Simulation summary

Compound & Symmetry & System & Functional & Heat-carrier mean free path (median) [nm] & Median heat-carrier speed [km/s] & κ-weighted median phonon relaxation time [ps] \\
\hline
CrGeNbO$_{6}$ & P4$_{2}$nm & at 300 K & r2SCAN+U & 46 & 4.1 & 8.3 \\